Simulation summary

formula & symmetry & functional & remark & heat of formation [eV atom⁻¹] \\
\hline
HfSc₂Al & P4/mmm & PET-MAD-S 1.6 (machine-learned potential) & - & -0.2 \\
ordered PbS₀.₂₅Te₀.₇₅ & C2/m & MS1 & doubtful: it includes the strain energy of another functional's geometry & -0.4 \\
Ba2Bi2O2Se3 & C2/m & DFT-r2SCAN & - & -1.7 \\
Ti₃VC₂Si₂ & Pmm2 & DFT-r2SCAN & - & -0.4 \\
MnGe₄SSe₄ & R3m & DFT (LDA) & not the ground state; doubtful: it includes the strain energy of another functional's geometry & -0.2 \\
TaZrSi & Imma & r²SCAN+SOC & - & -0.5 \\
PdCs₂Te₂ & Immm & MS1 & - & -0.9 \\
RbCsSbF₅ & Amm2 & r²SCAN+SOC & doubtful: it includes the strain energy of another functional's geometry & -2.8 \\
Ga₂ZnPdSr & I4̄m2 & DFT-PBEsol & - & -0.5 \\
Sn₂Cu₅Au & I4/mmm & optPBE-vdW & - & 0.1 \\
Al₂MnV & F4̄3m & DFT-HSE06 & - & 0.1 \\
SrZnAgSn2 & I-4m2 & WC & - & -0.4 \\